Ti3Ga2N (P4132), interstitial P by DFT (r2SCAN) => total magnetic moment of the cell with one extra P atom relative to the pristine cell 0.00 μB